formula, space group, method, result
Y3ScS6, Pnnm, r²SCAN shifted to the HSE06 gap, theoretical onset above band gap 0.57 eV; onset of direct absorption at 10 per μm 3.29 eV; direct absorption at 589 nm 1.7 per μm; efficiency of an ideal solar cell 0.5 μm thick by direct absorption 16.5 %
ErOs2, P63/mmc, r2SCAN, "electrons per atom (filled shells, Er 5d) 2.2; band centre from the Fermi level (filled shells, Er 5d) -2.78 eV; electrons per atom (filled shells, Os 5d) 6.9; band centre from the Fermi level (filled shells, Os 5d) -3.09 eV"